Calculated properties

hydroxylated wurtzite ZnO(0001) (5.6 bridging OH/nm²), surface Zn atom (bonded to 3 O, and to O of the adsorbate; 1.3 Å below the adsorbate-free surface's top heavy atom) beside the adsorbed product of the step O-SnMe3* + H2O → O-SnMe2(OH)* + CH4 (earlier: SnMe4 binds at O-H and loses Me as CH4), coverage 0.92 per nm²; PBEsol ΔSCF on r²SCAN+rVV10 geometries (remark: its lab check passed, but had no case like this; the slab has an unscreened polarization field; the slab's own field lowers the top's lines by roughly 0.2 eV against the substrate's; the product may have lower forms); Zn 2p3/2 binding energy shift relative to the substrate peak 0.04 eV